## an O vacancy near the interface of amorphous SiO2 on amorphous InGaZnO4 (model 2), 1.2 Å into the amorphous InGaZnO4 from interface 1, at a site bonded to 1 In + 2 Zn
HISS results
remark: one site in one model; one charge is only metastable; the glass itself may hold the carrier; the defect moves or rebonds away from this site; a nearby site is lower; not converged with the cell's size; a lower structure may be missing; the same calculation in HSE06 missed its lab check
transition level above valence band of amorphous InGaZnO4 (+2/+1): 4.40 eV

## an O vacancy with added N near the interface of amorphous Al2O3 on amorphous InGaZnO4, 2.4 Å into the amorphous InGaZnO4 from interface 1
HISS results
remark: one site in one model; a nearby site is lower; a lower state of another sort isn't counted; includes a wider rearrangement of the stack; its depth differs with its charge; the same calculation in HSE06 missed its lab check
transition level above valence band of amorphous InGaZnO4 (+3/+2): 2.13 eV